Simulation summary

[HISS] interstitial O₂ in amorphous In-Ga-O (In:Ga = 2:1), site bordering a void, geometry at charge 0: spin-triplet O₂, one O without metal bonds, the other with d(O–In) = 2.62 Å (remark: a learned potential made the glass; not checked against measurements, and a related check on crystals missed; one site in one model): effective electron correlation energy (U) = -0.16 eV
[optB88-vdW//r2SCAN+rVV10] β-Si3N4(0001) with 6.0 OH and 6.0 NH per nm², ethanol adsorbed, 1.50 nm² cell (remark: not checked against measurements; the slab has a lower form): E_ads of the molecule (negative = bound) = -0.83 eV
[HSE06+D3(BJ)//r2SCAN+rVV10] single Ni adatom on α-cristobalite SiO2(101) with 4.9 single silanols per nm², without surface reaction (remark: the same calculation in r2SCAN+rVV10 missed its lab check): energy released on adsorbing a free atom from vacuum (positive if exothermic) = 0.65 eV
[r2SCAN+rVV10] MFM capacitor at 0 V (ferroelectric: Pca21 Hf₀.₅Zr₀.₅O₂ (111), both electrodes: Rh (111)), 6 cation planes thick, ordered alloy, fcc Rh strained to fit the film, abrupt single-domain model, polarization counted from cubic fluorite, polarized from bottom to top, with one O vacancy just under cation plane 6 from the bottom (by its place in the cubic fluorite), on a site that is threefold in the bulk, one per 45 Å², neutral cell (remark: not checked against measurements): energy of vacancy formation (uncorrected, O₂ reservoir at 0 K) = 4.90 eV, Bader electron transfer ΔN (defect → bottom-electrode atoms) = 0.09, defect-to-top-electrode electron transfer (Bader, electrode atoms only) = 0.61
[HSE06 on r2SCAN geometries] amorphous In-Ga-Zn oxide (In:Ga:Zn = 1:1:4), O atom (bonded to 4 Zn at 1.86 to 2.36 Å), defect-free, quenched sample 2 (remark: such values missed their lab check; a learned potential made the glass): C_Q(¹⁷O) = -2.45 MHz
[DLPNO-CCSD(T)/CBS//B3LYP-D4 plus ωB97M-V/SMD solvation] the aqueous cleavage of the Si-F bond of Si(OH)F2-F by OH⁻, 3 further explicit waters, etchant at 1 mol/L, an alternative to the lowest path found, associative path (remark: this method missed its lab check): ΔG‡(25 °C, largest rise from reactants or any earlier minimum) = 61.2 kJ mol⁻¹
[r2SCAN+rVV10] ZnO (wurtzite, P6_3mc), (0001) film, -1% biaxial strain, single-domain: clamped-ion piezoelectric constant e33 = -0.71 C m⁻², e33 − e33^(0), with e33^(0) the clamped-ion term = 1.92 C m⁻², frozen-ion elastic constant C33 = 331 GPa
[r2SCAN+rVV10] Be-doped wurtzite ZnO with Be on 8.33% of cation sites, (0001) thin film under -1% biaxial strain, one quasirandom Zn₄₄Be₄O₄₈ supercell: Zn effective coordination number = 4.0, mean bond length around Zn = 1.958 Å, Be effective coordination number = 4.0, mean bond length around Be = 1.681 Å, O effective coordination number = 3.8, mean bond length around O = 1.914 Å
[rev-vdW-DF2] MoI₄* + Si* -> MoI₃* + SiI* step on the Si-terminated tetragonal MoSi₂(112) slab (remark: a lower path, on which other bonds change too, may exist): r(Mo···I) of the scissile bond in the transition structure = 5.22 Å, d(I–Si) at the transition state for the incipient bond = 2.71 Å, ν_imag of the transition state (magnitude, slab frozen) = 33 cm⁻¹, net atomic Bader charges summed over the adsorbate in the transition state = -0.69 e, zero-point vibrational energy correction to the forward reaction barrier = 0.00 eV
[RPBE//r2SCAN+rVV10] H-passivated Si(001)-(2×1) with a single As atom in the closest equivalent top-layer position that has no bond to the reaction site, reaction H* + H* → H2(g) (recombinative desorption) at the two atoms of one dimer (Si-H and Si-H), no H bonded to As, surface unit cell of 2.36 nm² (remark: not checked against measurements): E_rxn to fully separated products = 1.84 eV, ΔEr to the adsorbed product state, prior to desorption = 1.86 eV, E_des (product) = -0.02 eV
[DFT-LDA] polar orthorhombic (Pca21) ZrO2 with K on 6.25% of the cation sites and compensating vacancies on 4.69% of the O sites, stress-free, one quasi-random Zr30K2O61 cell, single domain, axis 1 the long one and 3 along the polarization as counted from fluorite (remark: not checked against measurements; a more distorted form of the stress-free polar phase is lower): piezoelectric coefficient d33 = -3.5 pm/V, piezoelectric coefficient d31 = 0.6 pm/V, piezoelectric coefficient d32 = -5.0 pm/V, piezoelectric coefficient d15 = -1.5 pm/V, piezoelectric coefficient d24 = 6.7 pm/V, film piezoelectric modulus d33,f under substrate clamping, along c = -4.99 pm/V
[HSE06 hybrid DFT] O vacancy close to the Ge(001)/Al₂O₃ interface, 3.4 Å into amorphous Al₂O₃ from interface 2, the lower (001) face of Ge against Al₂O₃, site bonded to 3 Al (remark: one site in one model): net spin moment, q = 0 = 0.00 μ_B, shortest Al···Al separation across the vacancy, charge state 0 = 2.73 Å
[scalar-relativistic LDA] isolated neutral Br–Sb atom pair, head-on approach along the lowest potential curve found, at the stated c.m. energy (remark: not checked against measurements): internuclear separation at closest approach for E = 1 eV = 1.902 Å, internuclear separation at closest approach for E = 3 eV = 1.833 Å, internuclear separation at closest approach for E = 10 eV = 1.677 Å, internuclear separation at closest approach for E = 30 eV = 1.461 Å, internuclear separation at closest approach for E = 100 eV = 1.173 Å, internuclear separation at closest approach for E = 300 eV = 0.920 Å
[r2SCAN meta-GGA] tungsten silicide (I4/mmm, no. 139), platinum on the tungsten sublattice at the (110) stacking fault, R = 1/4[11̄1]: QTAIM charge of Pt in the site adjacent to the fault plane = -1.37 e, dNN(Pt), site closest to fault plane = 2.449 Å, Bader charge of Pt far from the fault = -1.21 e, Pt nearest-neighbour distance far from the fault plane = 2.535 Å, relaxation volume far from the fault = 3.0 Å3
[ωB97M-V//ωB97X-D3(BJ)] gaseous Sc(OMe)3, name: trimethoxoscandium: O 2p contribution to the orbital from which the electron is removed in vertical ionisation = 79 %, H 1s contribution to the orbital from which the electron is removed in vertical ionisation = 14 %, C 2p contribution to the orbital from which the electron is removed in vertical ionisation = 5 %, hole-orbital RMS radius (vertical ionisation) = 2.6 Å
[harmonic transition-state theory on r2SCAN+rVV10//rev-vdW-DF2] *Al(C₂H₅)₂ + *ScI₃ → *Al(C₂H₅)₂I + *ScI₂ on the mixed Al/Sc-terminated Al₃Sc(111) surface (remark: the same calculation in rev-vdW-DF2 missed its lab check on barriers; an adsorbate has partly split; a lower path, on which other bonds change too, may exist): common logarithm of the rate constant of the back reaction in s⁻¹ per site, at 300 °C and unit coverages = 7.4
[one-shot HSE06 on r2SCAN+rVV10 orbitals and geometries] free-standing (1̄01) slab of monoclinic (P21/c) HfO₂ with 7 cation layers, clean slab (remark: not checked against measurements): surface energy per unit area (mean of both faces) = 1.5 J m⁻², excess energy over the monoclinic bulk crystal (space group P21/c) = 456.0 meV per cation
[r2SCAN with semicore states] amorphous 3:1:2 indium-gallium-zinc oxide, In atom (bonded to 6 O at 2.14 to 2.45 Å), defect-free, melt-quenched sample 2 (remark: such values missed their lab check, which had only other elements; a learned potential made the glass): ¹¹⁵In NMR quadrupolar coupling parameter C_Q = 236 MHz
[r2SCAN+rVV10] β-ZrF4(-111), reaction Zr* + F* + CH3OH(g) → Zr(OCH3)* + HF(g) at a top Zr atom (originally bonded to 6 F), 1.80 nm² cell (remark: not checked against measurements): reaction energy of the ligand uptake step = 0.09 eV
[RPBE//r2SCAN+rVV10] bare amorphous InGaZnO4, etch step HF(g) → F (on 1 Ga) + H (on 1 O) (HF splitting its H-F bond, starting over Ga and O), 1.16 nm² cell (remark: not checked against measurements; one patch of a glass that a learned potential made): E_ads of the reactant prior to reaction (more negative = stronger binding) = -0.14 eV, reaction energy referenced to the separated reactants = -1.13 eV
[B3LYP-D4/C-PCM] first transition state in the aqueous cleavage of the Si-O bond of SiF2-O in the ring SiF2O(SiH2O)2 (a cluster model of strained SiO2) by acid hydrolysis with H3O⁺, 3 further explicit waters, etchant at 1 mol/L, associative path; at this point: Si-O forms: interatomic distance r(Si-O) for the bond to the departing group = 1.624 Å, magnitude of the imaginary vibrational frequency = 127 cm⁻¹, length of the forming Si–O bond = 2.268 Å, attack angle relative to the bond to the leaving group = 82 °
[r2SCAN meta-GGA] hydrogen interstitial defect in amorphous In-Ga-Zn oxide of metal composition In:Ga:Zn = 2:1:2, q = -1, H–In = 1.81 and 2.00 Å, nearest O at 2.43 Å from H (remark: a learned potential made the glass; this method's wavenumbers just missed their lab check): highest harmonic vibrational frequency of H = 1515 cm⁻¹, Bader net charge on hydrogen = -0.43 e
[PBEsol + Landauer transport] interface of fcc Ir and C2/m CuAl with Ir(111) ∥ CuAl(010), stack order bottom → top, 21:2 coincidence-lattice match, strained by at most 1.6%, twist angle 3° between consecutive crystals' close-packed rows (remark: the same calculation in r2SCAN missed its lab check on sharp joins of pure metals; an idealized interface): ASR (area-specific resistance) = 1.35 fΩ m², mean electron reflectance for upward incidence from the lower Ir = 78.1 %, mean R for electrons entering the interface from the upper CuAl = 34.8 %, G/A (Landauer) = 0.4191 ×10¹⁵ S/m²
[PBEsol on rescaled r2SCAN geometries] iridium monosilicide (Pnma, no. 62), freestanding nanowire (growth direction [010], diameter 0.58 nm), 6-atom Ir₃Si₃ repeat unit (remark: this method missed its lab check on elements' work functions): work function Φ = 4.58 eV